Computed values

hexagonal gallium(III) nitride (+1.5% biaxial strain parallel to (0001), zero out-of-plane strain) was studied in GGA-PBEsol (remark: doubtful), where its average in-plane normal stress (+ tensile, − compressive) equals 6.384 GPa.
Within GGA-PBEsol, Ga1 In1 N3 Sc1 [#156] (+2.25% biaxial strain parallel to (0001), zero out-of-plane strain) (remark: doubtful) is found to have an average in-plane normal stress (+ tensile, − compressive) of 10.57 GPa.
CuAu-ordered GaAlN₂ [#115] ((001) biaxial strain, ε = +0.5%) was studied in GGA-PBEsol (remark: doubtful), where its average in-plane normal stress (+ tensile, − compressive) equals 1.151 GPa.
rock-salt BaS [Fm-3m] (+2.4% biaxial strain in the (001) plane) was studied in GGA-PBEsol, where its average in-plane normal stress (+ tensile, − compressive) equals 2.377 GPa.